Within r2SCAN+rVV10, Ge substituting for Tl in Li2AgTlCl6 (R3) (1 in 4) is found to have a net μ_spin per cell of 1 Bohr magnetons and a largest local magnetic moment (spin contribution) of 0.259 Bohr magnetons.
Within r²SCAN, VNi3 (100) (No. 59) (6.1 Å film) is found to have a γ_surf of 2.4 J/m2.
Sr2Ag2ZrS5 (No. 12) was studied in PBEsol (remark: without LO-TO splitting), where its ω_max(Γ) equals 335 cm-1.
A neutral sulfur-site vacancy in Be2Hg2STe3 (No. 25) (32-atom cell) was studied in r²SCAN, where its calculated HOMO-LUMO energy gap ΔEHL equals 0.000 eV.
Zinc replacing tin in IrSn2 (No. 225) (1 in 16) was studied in SCAN, where its density of states N(E) averaged over approximately EF ± 0.4 eV equals 0.449 states/eV per atom.
MoPdRh7 (No. 44) was studied in PBEsol, where its density of states N(E) averaged over approximately EF ± 0.4 eV equals 1.007 states/eV per atom and its mixing energy relative to MoPd8 and MoRh8 in the I4/mmm structure equals 13.91 meV/atom.
Within BLYP, a neutral hydrogen-site vacancy (site 1 of 2) in HfSeH2 (No. 160) (32-atom cell, from the pure elements) (remark: doubtful: it includes the strain energy of another functional's geometry) is found to have a defect formation enthalpy ΔHf of 0.5 eV.
Within PBEsol, the (110) surface of WNi2Cu (P4/mmm) (3.8 Å film) is found to have a γ_surf of 2.7 J/m2.
A neutral silver-on-scandium antisite in ScAg2Sb (No. 123) (32-atom cell, from the pure elements) was studied in r²SCAN, where its defect formation enthalpy ΔHf equals 2.7 eV.
W4MnCr7Ge2Si2 (Fmm2) was studied in r²SCAN, where its volume per atom equals 13 Å^3/atom.
Within PBEsol, InGa2AlN2P2 (No. 6) is found to have a volume per atom of 17 Å^3/atom.
A neutral tellurium-site vacancy (site 2 of 5) in Cd5ZnSTe5 (No. 25) (24-atom cell, from the pure elements) was studied in r2SCAN+rVV10 (remark: doubtful: it includes the strain energy of another functional's geometry), where its defect formation enthalpy ΔHf equals 3.0 eV.
Within v2-sregTM, a neutral scandium-site vacancy (3-fold site) in Sc4SeS2 (No. 166) (28-atom cell) is found to have a density of states N(E) averaged over approximately EF ± 0.4 eV of 0.658 states/eV per atom.
Ti3MoIr (No. 63) was studied in r²SCAN, where its density of states N(E) averaged over approximately EF ± 0.2 eV equals 0.989 states/eV per atom.
Potassium replacing strontium in ordered Ba0.5Sr0.5Al2 (No. 216) (1 in 4) was studied in r²SCAN, where its density of states N(E) averaged over approximately EF ± 0.4 eV equals 0.486 states/eV per atom.
Within HSE06, InAlAsSb (11-20) (No. 160) (10.8 Å film) is found to have an E_vac − E_CBM of 4.0 eV.
TaPt2 (No. 62) was studied in mBEEF, where its density of states N(E) averaged over approximately EF ± 0.4 eV equals 0.529 states/eV per atom.
Within HSE06, YSc4AlN6 (100) (No. 12) (4.7 Å film) (remark: doubtful: the cell's symmetry or starting geometry may have kept it from a lower structure) is found to have a calculated band-gap energy of 0.0 eV.
Chlorine replacing sulfur in ZrSSe (No. 186) (1 in 8) was studied in HSE06+D3(BJ) (remark: doubtful), where its net μ_spin per cell equals 0.500 Bohr magnetons and its largest local magnetic moment (spin contribution) equals 0.085 Bohr magnetons.
Within PET-OMAD-S (machine-learned potential), BaMg2Bi2 (No. 139) is found to have an elastic constant C44 of 9.30 GPa, an isotropic Poisson ratio (VRH) of 0.291, an isotropic aggregate VP of 2.860 km/s, a vt (polycrystal) of 1.552 km/s and an elastic-constant Debye temperature TD of 163.2 K.
Within PBEsol, a neutral manganese-site vacancy in MnFeSi2 (No. 4) (32-atom cell) is found to have a density of states N(E) averaged over approximately EF ± 0.4 eV of 0.802 states/eV per atom, a spin polarisation of the electronic states near the Fermi level of -20.41 %, a net μ_spin per cell of 8.162 Bohr magnetons and a largest local magnetic moment (spin contribution) of 1.106 Bohr magnetons.
Within HSE06, C substituting for B in La3Pt9ZnB2 (P-3m1) (1 in 4) is found to have a density of states N(E) averaged over approximately EF ± 0.4 eV of 0.174 states/eV per atom.
FePd6Au5 (010) (No. 65) (17.9 Å film) was studied in PBEsol, where its density of states N(E) averaged over approximately EF ± 0.2 eV equals 0.654 states/eV per atom, its spin polarisation of the electronic states near the Fermi level equals -20.06 % and its largest local magnetic moment (spin contribution) equals 3.411 Bohr magnetons.
Within PBEsol, antimony replacing lead in Tl2Pb2Se3 (No. 2) (1 in 8) is found to have a length of lattice vector a of 4.235 Å, a unit-cell edge length b of 6.809 Å, a length of lattice vector c of 7.457 Å, a mean distance between the dopant and its 5 nearest neighbours of 2.839 Å and a change in cell volume per atom of -0.891 %.